Calculated properties

crystal	symmetry	case	theory	remark	cleavage energy [J/m²]
WSTe	P6$_{3}$mc	two-dimensional (2D) nanosheet, 4L	optB88-vdW	-	0.63
At	Cmce	two-dimensional (2D) nanosheet, 3L	HSE06+D3	-	0.16
InVCGe	R3m	sheet, 3 layers	rev-vdW-DF2	-	0.50
ordered YOBr$_{0.5}$I$_{0.5}$	P4mm	two-dimensional (2D) nanosheet, thickness 1 layer	MACE-MPA-0+D3(BJ) (machine-learned potential)	-	0.31
ordered GaTe$_{0.25}$S$_{0.75}$	Cm	two-dimensional (2D) nanosheet, thickness 1 layer	rVV10	-	0.30
BiSbTe$_{3}$	R3m	two-dimensional (2D) nanosheet, 2L	r2SCAN+D3(BJ)	-	0.34
W$_{2}$SnS$_{5}$Te	Cm	two-dimensional (2D) nanosheet, 2L	r2SCAN+rVV10	-	0.37
SbSeCl	P3m1	sheet, 3 layers	rVV10	-	0.42
CdI$_{2}$	P$\bar{3}$m1	two-dimensional (2D) nanosheet, 2L	LDA	-	0.12
Sn$_{2}$PtS$_{6}$	R$\bar{3}$	two-dimensional (2D) nanosheet, thickness 1 layer	PET-OMat-S+D3(BJ) (machine-learned potential)	-	0.37
ordered SnS$_{1.5}$Se$_{0.5}$	P$\bar{1}$	two-dimensional (2D) nanosheet, thickness 1 layer	r2SCAN+D3(BJ)	-	0.27
LaH2Cl	R-3m	sheet, 2 layers	HSE06+D3	-	0.18
ZrSnS$_{2}$Se$_{2}$	C2/m	two-dimensional (2D) nanosheet, thickness 1 layer	HSE06+D3	-	0.21
CaI$_{2}$	R$\bar{3}$m	two-dimensional (2D) nanosheet, 4L	HSE06+D3	-	0.11
PtSSe	C2/m	two-dimensional (2D) nanosheet, 2L	HSE06+D3	doubtful: the k-mesh, or the interpolation on it, may be too coarse	0.37
Ni$_{5}$GaSe$_{2}$	I4/mmm	two-dimensional (2D) nanosheet, thickness 1 layer	r2SCAN+rVV10	-	0.45
InSbS	C2/m	sheet, 4 layers	LDA	-	0.24
bulk Janus 2H-MoSSe	-	two-dimensional (2D) nanosheet, 4L	PET-OMat-S+D3(BJ) (machine-learned potential)	-	0.57
Sc$_{2}$BiSbTe$_{6}$	Cm	two-dimensional (2D) nanosheet, 2L	PET-OMAD-S+D3(BJ) (machine-learned potential)	-	0.68
MnSnS4	P2/m	sheet, 1 layer	rVV10	-	0.40
ordered Hf$_{0.5}$Zr$_{0.5}$SSe	C2/m	two-dimensional (2D) nanosheet, 2L	r2SCAN+D3(BJ)	-	0.35
ordered Hf$_{0.5}$Zr$_{0.5}$Se$_{0.5}$Te$_{1.5}$	Cm	two-dimensional (2D) nanosheet, thickness 1 layer	r2SCAN+D3(BJ)	-	0.35
Na2TcI6	R-3	sheet, 3 layers	vdW-DF3-opt1	-	0.25
Po$_{3}$Bi$_{2}$	R$\bar{3}$m	two-dimensional (2D) nanosheet, 2L	rev-vdW-DF2	-	0.42
ordered Sn$_{0.5}$Ge$_{0.5}$S$_{0.5}$Te$_{0.5}$	Pm	two-dimensional (2D) nanosheet, thickness 1 layer	r2SCAN+rVV10	-	0.56
ordered Hf$_{0.4}$Zr$_{0.4}$Ti$_{0.2}$Se$_{2}$	Cm	two-dimensional (2D) nanosheet, 2L	r2SCAN+D3(BJ)	-	0.38
ordered InTe$_{0.5}$S$_{0.5}$	R3m	two-dimensional (2D) nanosheet, thickness 1 layer	HSE06+D3	-	0.19
ordered MoSe$_{1.5}$Te$_{0.5}$	P2/m	two-dimensional (2D) nanosheet, 3L	rev-vdW-DF2	-	0.38
YbOBr	P4/nmm	two-dimensional (2D) nanosheet, 3L	r2SCAN+D3(BJ)	-	0.32
tetragonal BiOBr	P4/nmm	two-dimensional (2D) nanosheet, thickness 1 layer	PET-MAD-S 1.6+D3(BJ) (machine-learned potential)	-	0.34
Bi$_{5}$SbSe$_{2}$Te$_{7}$	Cm	two-dimensional (2D) nanosheet, thickness 1 layer	PET-OMat-S+D3(BJ) (machine-learned potential)	-	0.39
NpO$_{2}$F$_{2}$	R$\bar{3}$m	two-dimensional (2D) nanosheet, 2L	rVV10	-	0.25